First-principles data

Within DFT (LDA), a (11-20)-oriented surface of AgHF2 in R-3m (5.5 Å film) is found to have an ionization energy of 6.2 eV.

Within DFT (r2SCAN), a (100)-oriented surface of rutile-type SiO2 (12.6 Å film) is found to have an ionization energy of 9.0 eV. In the lab, SiO2 (amorphous) shows an ionisation energy of 9.4 eV.

Within SCAN, a (001)-oriented surface of Y2O3 in P-421c (11.7 Å film) is found to have an ionization energy of 4.2 eV.

A (110)-oriented surface of AgLiCl2 in P4/mmm (8.0 Å film) was studied in RPBE, where its ionization energy equals 4.7 eV.

Within DFT-PBE, a (001)-oriented surface of tetragonal γ-AlLiO2 (9.4 Å film) is found to have an ionization energy of 6.4 eV.

A (010)-oriented surface of Hg2CdTe3 in Imm2 (20.7 Å film) was studied in DFT-PBEsol, where its ionization energy equals 5.0 eV.

A sheet of Al2TeSe was studied in HSEsol (remark: doubtful), where its ionization energy equals 5.9 eV.

A freestanding sheet of MoO3 was studied in r²SCAN+rVV10, where its ionization energy equals 8.9 eV.

The (11-20) surface of Ge3Si in P3m1 (10.0 Å film, hydrogen-capped) was studied in DFT-PBE, where its ionization energy equals 4.6 eV.

A (010)-oriented surface of beta-AlLi5O4 (12.8 Å film) was studied in WC, where its ionization energy equals 4.8 eV.

A (100)-oriented surface of Al2BiLaO6 in I-42m (8.1 Å film) was studied in DFT (LDA), where its ionization energy equals 6.3 eV.

Within rev-vdW-DF2, a sheet of W2SSe2Te in Cm (2 layers) (remark: doubtful) is found to have an ionization energy of 4.3 eV.